Calculated properties

crystal & case & method & remark & result \\
\hline
beryllium in place of an zirconium atom in amorphous Zr$_{41}$Si$_{11}$N$_{48}$ & sample mean, one value per site & PBEsol on r²SCAN geometries & not checked against measurements; a learned potential made the glass; only 1 site gave a value; sites were chosen for an easy hop of the host's atom & vacancy binding energy, E$_b$, with a neighbouring Zr vacancy (positive if attractive) -0.65 eV; activation energy of the vacancy hop relative to that of Zr itself (difference in barriers minus vacancy binding) -0.46 eV \\
niobium in place of an zirconium atom in amorphous Cu$_{50}$Zr$_{50}$ & sample mean, one value per site & DFT-r2SCAN & not checked against measurements; a learned potential made the glass; only 1 site gave a value; sites were chosen for an easy hop of the host's atom & vacancy binding energy, E$_b$, with a neighbouring Zr vacancy (positive if attractive) -0.26 eV; energy barrier for hopping into an adjacent Zr vacancy 0.59 eV \\
tin in place of an zirconium atom in amorphous Cu$_{50}$Zr$_{50}$ & sample mean, one value per site & PBEsol on r²SCAN geometries & not checked against measurements; a learned potential made the glass; only 1 site gave a value; sites were chosen for an easy hop of the host's atom & vacancy binding energy, E$_b$, with a neighbouring Zr vacancy (positive if attractive) -0.03 eV; energy barrier for hopping into an adjacent Zr vacancy 0.48 eV \\